Calculated properties

ordered In₀.₈Ga₀.₂P₀.₈As₀.₂ (space group Imm2) / GGA-PBE (remark: doubtful: the gap is so narrow that the bands may be inverted) / CBM effective mass: 0.03 mₑ
4H-silicon carbide, -1.6% biaxial strain in the (11-20) plane / PBE+rVV10L (remark: doubtful: the result may have an error that comes from the set-up or the analysis) / CBM effective mass: 0.35 mₑ [measured: unstrained SiC (4H, P63mc): electron mass = 0.36 m_e (conductivity)]
SnTiPb₂O₆ (space group P4/mmm) / LAK (remark: doubtful) / CBM effective mass: 0.80 mₑ
Al₂GaP₃ (space group P3m1), on the lattice of GaAl2As3 / LDA / CBM effective mass: 0.12 mₑ
potassium aluminum tetrafluoride (space group I4̄m2) / SCAN / CBM effective mass: 0.58 mₑ
ScSi₂TaO₈ (space group I4̄m2), +2% uniaxial strain along [001], other dimensions held / GGA-PBE / CBM effective mass: 1.77 mₑ
HfSnSi2O8 (space group I-4m2) / r²SCAN / CBM effective mass: 0.44 mₑ
ZnCaAsI (space group Pmm2) / GGA-PBEsol / CBM effective mass: 0.20 mₑ
SiGeP₂O (space group P2₁) / LAK / CBM effective mass: 0.44 mₑ
ordered BaHf₀.₅Zr₀.₂₅Ti₀.₂₅O₃ (space group I4mm), -0.5% uniaxial strain along [100] / GGA-PBEsol / CBM effective mass: 0.70 mₑ
AlGa₅N₆ (space group Cm) / GGA-PBE / CBM effective mass: 0.18 mₑ
AlBNAs (space group P6̄m2), -0.5% biaxial strain in the (0001) plane / PBE+D3 / CBM effective mass: 0.24 mₑ